Simulation summary

Q: What does r2SCAN+rVV10 shifted to the HSE06 gap give for C₅H₁₁Cl₂O₃V (space group No. 2)?
A: The onset of direct absorption at 1 per μm is 3.44 eV, the calculated onset above band gap is 0.03 eV, the onset of direct absorption at 10 per μm is 3.91 eV, the direct absorption at 589 nm is 0.00 per μm and the efficiency of an ideal solar cell 0.5 μm thick by direct absorption is 1.3 %.

Q: What does r²SCAN give for ScCoNiSi2 (space group I-4m2)?
A: The resistivity times mean free path along worst axis is 14.5 ×10⁻¹⁶ Ω m² and the spin polarisation of current is 27 %.

Q: What does r²SCAN give for Al₂Ca₂SrGe₂ (space group No. 71)?
A: The volume is 25.9 Å³ per atom.

Q: What does r2SCAN+rVV10 give for PaPmSe₄ (space group No. 12)?
A: The electron mass within layers is 3.3 m_e, the electron density of states mass is 9.1 m_e, the effective density of conduction states at 300 K is 6.9e+20 per cm³, the distance to the next conduction band is 0.01 eV, the hole mass is 0.61 m_e and the hole mass within layers is 0.53 m_e.

Task: estimate the r²SCAN result for RuK₃Cl₂F₆ (space group No. 164).
Answer: volume 19.7 Å³ per atom

Q: What does r²SCAN give for SmPdCd (space group P-62m)?
A: The formation energy is -0.73 eV per atom.

Task: estimate the r2SCAN+U result for Mo₂Sr₂O₅N (space group No. 47).
Answer: states at the Fermi level 0.20 per eV per atom

Q: What does r²SCAN give for W₃Hf₂Si₄ (space group No. 14)?
A: The electrons per atom (filled shells, Hf 5d) is 3.2, the band centre from the Fermi level (filled shells, Hf 5d) is -3.44 eV, the electrons per atom (filled shells, W 5d) is 5.3, the band centre from the Fermi level (filled shells, W 5d) is -3.38 eV, the electrons per atom (filled shells, Si 3p) is 2.8 and the band centre from the Fermi level (filled shells, Si 3p) is -4.74 eV.

Q: What does r2SCAN+rVV10 give for CuYRaSe₃ (space group No. 63)?
A: The nearest neighbours (Cu–Se) is 2.46 Å, the nearest neighbours (Y–Se) is 2.81 Å and the nearest neighbours (Ra–Se) is 3.32 Å.

Task: estimate the r2SCAN+U+rVV10 result for vanadium tribromide (space group No. 2).
Answer: electron mass (at 28° from b) 3.0 m_e, electron mass (at 5° from c) 5.3 m_e and electron mass (at 29° from the normal to the bc plane) 15 m_e

Q: What does r²SCAN give for CrVSi₄ (space group No. 3)?
A: The formation energy is -0.34 eV per atom.

Task: estimate the r2SCAN+rVV10 result for ZrGaBr₇ (space group No. 7).
Answer: mean Bader basin volume (Ga) 12.7 Å³, mean Bader basin volume (Zr) 13.3 Å³ and mean Bader basin volume (Br) 38.1 Å³